cubic Mo2HfO8 in P213 by hybrid DFT (HSE06) → computed band gap 5.0 eV
cubic Nb4Sr3O12 (211) in Im-3m by DFT (r2SCAN) → surface energy 1.4 J/m²
tetragonal WRh2O6 in P42/mnm by DFT (PBEsol) → density 8.43 g/cm³, energy above competing phases 29 meV/atom, states at Fermi level 0.14 per eV per atom
cubic NiFe3Si in P213 by DFT (r2SCAN) → largest atomic moment 2.88 μB, magnetisation 1.75 T, size of the spin polarisation at Fermi level 63 %, lead of parallel spins over the best other order 147 meV per magnetic atom
tetragonal Co9NdSi4 (112) in I4/mcm by DFT (r2SCAN) → surface energy 2.3 J/m²
double perovskite TaScCa2O6 by hybrid DFT (HSE06) → computed band gap 5.5 eV
gamma AlTi, spin polarisation off by DFT (r2SCAN) → volume 16 Å³ per atom
Mg5Ag3 in I4/mcm by DFT (PBEsol) → shear modulus 32 GPa, Young's modulus 81 GPa
orthorhombic Pd2CsF5 in Imma by DFT (r2SCAN) → computed least direct gap 0.99 eV
orthorhombic HoCsSiS4 in P212121 by hybrid DFT (HSE06) (remark: 4f levels left out) → computed band gap 4.0 eV
Mo5Ge3 in I4/mcm by DFT (PBEsol) → net magnetic moment 0.0 μB per atom
ZnTiNb2O8 in P2 by DFT (r2SCAN) → bulk modulus 175 GPa
rhombohedral AlZn (0001) in R-3m by DFT (r2SCAN) → surface energy 0.7 J/m²
YCoNi in Imma by DFT (r2SCAN) → computed band gap 0.0 eV
orthorhombic Nb2ThO7 in Cmcm by DFT (r2SCAN) → computed least direct gap 2.71 eV
CoNi6Al in P4/mmm, neutral Ni vacancy by DFT (r2SCAN) → change of the net moment by a vacancy -0.82 μB
hexagonal Sc2GeN in P63/mmc, Si(i) by DFT (PBEsol) → binding energy of one added Si atom -0.76 eV, volume that one added Si atom takes up 12.4 Å³, change of the cell's net moment with one Si atom added 0.00 μB
orthorhombic HfGe in Pnma by DFT (r2SCAN) → formation energy -0.7 eV per atom
orthorhombic SnAl8In8Zn7O32 in Fmm2 by DFT (r2SCAN) → electronic permittivity by r2SCAN 4.15
NiMnF6 in R-3 by r²SCAN+U → net magnetic moment 0.6 μB per atom [measured: saturation moment per atom 0.569 μB (LiSbF6 type, 4.2 K, magnetization vs 1/H)]
tetragonal FeMn3La2Si4 in P-4m2 by r²SCAN, with faces that a learned potential relaxed and DFT didn't → formation energy of a 5 nm particle, from slabs that a learned potential relaxed and DFT didn't -0.355 eV per atom
orthorhombic Y3N2 in Fddd by r²SCAN+D4 → shear modulus 75 GPa, Young's modulus 185 GPa
rhombohedral SnTiS2 in R-3m by DFT (r2SCAN) → formation energy -1.1 eV per atom
BaMg2Bi2 in P-3m1, (11-20) surface by DFT (r2SCAN) → surface energy 0.5 J/m²
cubic PaNaO3 in Pm-3m by DFT (r2SCAN) → electrons' distance to the next band at their edge 0.47 eV, holes' least distance to the next band, among the states near their edge 0.00 eV, hole mass in the lightest direction 0.73 mₑ, hole mass in the heaviest direction 0.73 mₑ, distance from the holes' edge to the other spin's 0.00 eV, holes' distance to the next band at their edge 0.00 eV
hcp Cd by r²SCAN+rVV10 → net magnetic moment 0.0 μB per atom
pyrochlore Ir2Tl2O7 by DFT (r2SCAN) → density 11.25 g/cm³, energy above competing phases -51 meV/atom, cohesive energy 4.41 eV/atom, states at Fermi level 0.28 per eV per atom
A15 SnMo3 (100) by DFT (PBEsol) → surface energy 2.2 J/m²
AlTe in P-3m1 by hybrid DFT (HSE06) → computed least direct gap 2.17 eV
tetragonal Rh4ThB4 in P42/nmc by DFT (r2SCAN) → density 10.51 g/cm³, energy above competing phases 46 meV/atom, cohesive energy 6.46 eV/atom, states at Fermi level 0.35 per eV per atom
Bi8Ir7SiO32 in P1 by r²SCANh → computed band gap 0.0 eV
tetragonal RhTa8 (301) in I4/mmm by DFT (r2SCAN) → surface energy 2.7 J/m²